## orthorhombic NbWS4 in Pmma, no. 51
r2SCAN+D3(BJ) results
lattice parameter along the a axis: 12.19 Å
b-axis length: 3.254 Å
c-axis lattice parameter: 5.650 Å
ρ: 6.000 g/cc
⟨d_NN⟩: 2.417 Å
average spacing between adjacent layers: 6.096 Å

## MoSeTe in P-6m2, As substituting for Se, 25% As
rev-vdW-DF2 results
lattice parameter along the a axis: 3.422 Å
c-axis lattice parameter: 13.25 Å
average nearest-neighbor distance at the 3-coordinate dopant site: 2.566 Å
lattice volume change on a per-atom basis: -1.767 %

## monoclinic TiVO4 in P2_1, no. 4
DFT-PBEsol results
lattice parameter along the a axis: 5.294 Å
b-axis length: 5.295 Å
c-axis lattice parameter: 5.389 Å
ρ: 4.108 g/cc
⟨d_NN⟩: 1.891 Å
lattice angle β of the conventional cell: 119.4 deg

## trigonal CdZn3S2Se2 in P3m1, no. 156, point defect P_{Se} (next to 1 Cd and 3 Zn), 25% P
DFT-PBE results
lattice parameter along the a axis: 3.988 Å
c-axis lattice parameter: 13.29 Å
average nearest-neighbor distance at the 4-coordinate dopant site: 2.454 Å
lattice volume change on a per-atom basis: -1.867 %

## MgZn3O4 in P-4m2
DFT-PBEsol results
lattice parameter along the a axis: 3.233 Å
c-axis lattice parameter: 9.026 Å

## monoclinic Hf3S5Se in Cm, no. 8
PBE+D3(BJ) results
lattice parameter along the a axis: 13.26 Å
b-axis length: 3.626 Å
c-axis lattice parameter: 8.577 Å
ρ: 6.452 g/cc
⟨d_NN⟩: 2.545 Å
lattice angle β of the conventional cell: 104.7 deg

## tetragonal Ca2Ge in I4/mmm, no. 139, point defect La_{Ca}, under +1.5% of biaxial strain in the (001) plane, 1 in 16
DFT-PBE results
lattice parameter along the a axis: 5.174 Å
c-axis lattice parameter: 7.193 Å
average nearest-neighbor distance at the 4-coordinate dopant site: 3.125 Å
lattice volume change on a per-atom basis: 0.129 %

## MoSeS, sheet
DFT-PBE results
lattice parameter along the a axis: 3.238 Å
b-axis length: 5.775 Å
⟨d_NN⟩: 2.485 Å
thickness between the outermost atoms: 3.770 Å
average bond length from S to its 3 closest atoms: 2.481 Å

## TiS in P63/mmc, Pb substituting for Ti, 1 in 18
DFT (r2SCAN) results
lattice parameter along the a axis: 3.325 Å
c-axis lattice parameter: 6.489 Å
average nearest-neighbor distance at the 6-coordinate dopant site: 2.735 Å
lattice volume change on a per-atom basis: 4.782 %

## hexagonal TaNb2P3 in P-6m2, no. 187
DFT-PBE results
lattice parameter along the a axis: 3.327 Å
c-axis lattice parameter: 10.02 Å

## monoclinic Sn4Ge2Se3Te3 in Pm, no. 6, point defect Sb_{Te} (site 1 of 3), 1 in 6
DFT (r2SCAN) results
lattice parameter along the a axis: 7.333 Å
b-axis length: 4.203 Å
c-axis lattice parameter: 11.11 Å
average nearest-neighbor distance at the 6-coordinate dopant site: 3.017 Å
lattice volume change on a per-atom basis: -1.718 %

## trigonal SnSi2Ge3 in P3m1, no. 156, point defect In_{Sn}, 1 in 4
DFT-PBEsol results
lattice parameter along the a axis: 4.017 Å
c-axis lattice parameter: 10.06 Å
average nearest-neighbor distance at the 4-coordinate dopant site: 2.568 Å
lattice volume change on a per-atom basis: -0.522 %

## rhombohedral Hf2PtNiGe2 in R3m, no. 160
DFT-PBEsol results
lattice parameter along the a axis: 4.207 Å
c-axis lattice parameter: 20.62 Å

## In2GaPAs2 in P3m1
DFT-PBE results
lattice parameter along the a axis: 4.219 Å
c-axis lattice parameter: 10.35 Å

## HfZrS2Se2, sheet
DFT-PBE results
lattice parameter along the a axis: 3.731 Å
b-axis length: 6.451 Å
⟨d_NN⟩: 2.601 Å
thickness between the outermost atoms: 3.236 Å
average bond length from Se to its 3 closest atoms: 2.693 Å

## orthorhombic HfTaNb2C4 in Cmmm, no. 65, point defect O_{C} (next to 2 Hf, 2 Nb and 2 Ta), 6.25% O
DFT (r2SCAN) results
lattice parameter along the a axis: 6.390 Å
b-axis length: 9.048 Å
c-axis lattice parameter: 3.190 Å
average nearest-neighbor distance at the 6-coordinate dopant site: 2.372 Å
lattice volume change on a per-atom basis: 0.414 %

## tetragonal Lu2CdS4 in I4_1/amd, no. 141, point defect Tl_{Cd}, 1 in 4
DFT-PBE results
lattice parameter along the a axis: 7.912 Å
c-axis lattice parameter: 11.15 Å
average nearest-neighbor distance at the 4-coordinate dopant site: 2.709 Å
lattice volume change on a per-atom basis: 1.713 %

## SnGe2SSe2 in P3m1
DFT-PBEsol results
lattice parameter along the a axis: 3.958 Å
c-axis lattice parameter: 9.911 Å
ρ: 5.606 g/cc
⟨d_NN⟩: 2.706 Å
shortest interatomic contact: 2.689 Å

## trigonal Nb2TiC3 in P-3m1, no. 164, point defect N_{C} (next to 6 Nb), 8.33% N
DFT-PBE results
lattice parameter along the a axis: 3.136 Å
c-axis lattice parameter: 7.658 Å
average nearest-neighbor distance at the 6-coordinate dopant site: 2.250 Å
lattice volume change on a per-atom basis: -0.341 %

## trigonal In2GaN3 in P3m1, no. 156, point defect Pb_{In} (site 4 of 4), 25% Pb
DFT-PBE results
lattice parameter along the a axis: 3.482 Å
c-axis lattice parameter: 17.39 Å
average nearest-neighbor distance at the 4-coordinate dopant site: 2.299 Å
lattice volume change on a per-atom basis: 3.818 %

## monoclinic InGa5P2As4 in Pm, no. 6
DFT-PBEsol results
lattice parameter along the a axis: 6.932 Å
b-axis length: 4.005 Å
c-axis lattice parameter: 9.787 Å

## BiBr3, sheet
DFT-PBE results
lattice parameter along the a axis: 7.392 Å
thickness between the outermost atoms: 3.363 Å

## tetragonal Pb2ZrTiO6 in P4mm, no. 99
DFT-PBEsol results
lattice parameter along the a axis: 5.629 Å
c-axis lattice parameter: 4.272 Å

## Sc3InN4 in P4/mmm, C substituting for N (site 2 of 3), under -2.4% of biaxial strain in the (001) plane, 1 in 16
DFT-PBE results
lattice parameter along the a axis: 4.462 Å
c-axis lattice parameter: 4.675 Å
average nearest-neighbor distance at the 6-coordinate dopant site: 2.264 Å
lattice volume change on a per-atom basis: 0.500 %

## tetragonal MoGeSi in I4mm, no. 107
DFT-PBEsol results
lattice parameter along the a axis: 3.246 Å
c-axis lattice parameter: 8.011 Å

## rhombohedral Sr2LaFeO6 in R-3, no. 148, point defect K_{Sr}, 1 in 6
DFT-PBE results
lattice parameter along the a axis: 5.953 Å
c-axis lattice parameter: 14.03 Å
average nearest-neighbor distance at the 6-coordinate dopant site: 2.854 Å
lattice volume change on a per-atom basis: 0.773 %

## trigonal TaNbS2Se2 in P3m1, no. 156, point defect Br_{Se} (site 1 of 4), 8.33% Br
PBE+D3(BJ) results
lattice parameter along the a axis: 3.359 Å
c-axis lattice parameter: 24.08 Å
average nearest-neighbor distance at the 3-coordinate dopant site: 2.646 Å
lattice volume change on a per-atom basis: 0.609 %

## trigonal La3YO6 in P3m1, no. 156, point defect As_{O} (site 4 of 6), 1 in 18
DFT-PBEsol results
lattice parameter along the a axis: 3.933 Å
c-axis lattice parameter: 12.23 Å
average nearest-neighbor distance at the 4-coordinate dopant site: 2.818 Å
lattice volume change on a per-atom basis: 6.903 %

## monoclinic NiAgCu4 in Cm, no. 8
DFT-PBE results
lattice parameter along the a axis: 8.305 Å
b-axis length: 3.699 Å
c-axis lattice parameter: 5.261 Å
ρ: 9.097 g/cc
⟨d_NN⟩: 2.563 Å
lattice angle β of the conventional cell: 108.2 deg

## rhombohedral ZrSn3S8 in R-3m, no. 166
DFT-PBE results
lattice parameter along the a axis: 7.470 Å
c-axis lattice parameter: 18.25 Å

## Hf2ZrC3 in P-3m1
DFT-PBEsol results
lattice parameter along the a axis: 3.276 Å
c-axis lattice parameter: 8.024 Å
ρ: 10.78 g/cc
⟨d_NN⟩: 2.314 Å
shortest interatomic contact: 2.311 Å

## hexagonal CaCuP in P6_3/mmc, no. 194, point defect S_{P}, 1 in 8
DFT (r2SCAN) results
lattice parameter along the a axis: 3.992 Å
c-axis lattice parameter: 8.009 Å
average nearest-neighbor distance at the 3-coordinate dopant site: 2.385 Å
lattice volume change on a per-atom basis: 0.229 %